Computed values

Crystal & Symmetry & System & Functional & Remark & Result \\
\hline
corundum (aluminium oxide) & - & interstitial H complexed with an O self-interstitial ($\mathrm{H_{i}}$–$\mathrm{O_{i}}$), charge 0, spin 1/2, about C1 symmetry, nucleus: Al with 6 O at 1.84 to 2.06 Å, 1.89 Å from the atom with the most spin & HSE06 & this charge is never the stable one & net spin within the atom's Voronoi cell -0.005 electrons; spin-up minus spin-down s occupation in the atom's PAW sphere -0.002 electrons; atomic p spin population ρ$_p$ (PAW sphere) -0.003 electrons; d-orbital spin population in the atom's PAW sphere -0.001 electrons \\
sinoite (disilicon dinitride oxide) & - & Cu on the Si site ($\mathrm{Cu_{Si}}$), charge -1, spin 1, about C1 symmetry, nucleus: Si with 1 O at 1.59 Å and 3 N at 1.74 Å, 3.06 Å from the atom with the most spin & HSE06 & - & net spin within the atom's Voronoi cell 0.006 electrons; spin-up minus spin-down s occupation in the atom's PAW sphere 0.001 electrons; atomic p spin population ρ$_p$ (PAW sphere) 0.004 electrons; d-orbital spin population in the atom's PAW sphere 0.003 electrons \\
diamond cubic Si & Fd-3m & Ge on Si's site next to Zn on Si's site, charge 0, spin 1, about Cs symmetry, nucleus: Ge with 3 Si at 2.37 to 2.40 Å and 1 Zn at 2.50 Å, part of the defect and with the most spin & HSE06 & the ground state is unsure & net spin within the atom's Voronoi cell 0.264 electrons; spin-up minus spin-down s occupation in the atom's PAW sphere 0.014 electrons; atomic p spin population ρ$_p$ (PAW sphere) 0.151 electrons; d-orbital spin population in the atom's PAW sphere 0.003 electrons \\
zinc-blende Si$_{0.5}$Ge$_{0.5}$ & - & C on the Si site complexed with a Si vacancy ($\mathrm{C_{Si}}$–$\mathrm{V_{Si}}$), an ordered alloy, charge +1, spin 1/2, about Cs symmetry, nucleus: Ge with 3 Si at 2.40 to 2.43 Å, 4.16 Å from the atom with the most spin & PBEsol on HSE06 geometries & sensitive to the k-mesh & net spin within the atom's Voronoi cell 0.133 electrons \\
monoclinic hafnium dioxide & P2$_1$/c & Hf vacancy ($\mathrm{V_{Hf}}$), charge -3, spin 1/2, about C1 symmetry, nucleus: Hf with 7 O at 1.91 to 2.30 Å, 2.09 Å from the atom with the most spin & PBEsol on HSE06 geometries & this charge is never the stable one & net spin within the atom's Voronoi cell -0.009 electrons \\
4H-silicon carbide & - & In on the Si site ($\mathrm{In_{Si}}$), 4H polytype, charge 0, spin 1/2, on the hexagonal site of Si, about C1 symmetry, nucleus: Si with 4 C at 1.85 to 1.89 Å, 1.85 Å from the atom with the most spin & HSE06 & - & net spin within the atom's Voronoi cell 0.001 electrons; spin-up minus spin-down s occupation in the atom's PAW sphere -0.002 electrons; atomic p spin population ρ$_p$ (PAW sphere) -0.005 electrons; d-orbital spin population in the atom's PAW sphere 0.007 electrons \\
beta-Si3N4 & P63/m & P on Si's site next to a vacancy of N, charge -1, spin 1/2, on the N site with 3 Si at a mean 1.74 Å, about C1 symmetry, nucleus: Si with 3 N at 1.80 to 1.81 Å, 2.69 Å from the atom with the most spin & DD-PBE0 on HSE06 geometries & this charge is never the stable one & net spin within the atom's Voronoi cell 0.201 electrons \\
HfZrO4 & Pc & Ti on Hf's site, polar orthorhombic phase, Hf and Zr in alternate (001) planes, charge -2, spin 1, about C1 symmetry, nucleus: Zr with 7 O at 2.05 to 2.34 Å, 3.38 Å from the atom with the most spin & r²SCAN on HSE06 geometries & - & net spin within the atom's Voronoi cell 0.030 electrons \\